DFT results

* trigonal CaInGeH (#156): PBEsol arithmetic mean of the Voigt and Reuss shear moduli 31.88 GPa, VRH Young's modulus 78.17 GPa, elastic stiffness constant C11 118.0 GPa, elastic stiffness constant C12 39.27 GPa, elastic stiffness constant C13 22.64 GPa